* OH adsorbed on Rh(111) precovered with 1.3 acac per nm², 1.57 nm² cell, acac: acetylacetonate: rev-vdW-DF2 (remark: this method missed its lab check on clean surfaces) E_f (vs. H2O(g), H2(g)) -0.15 eV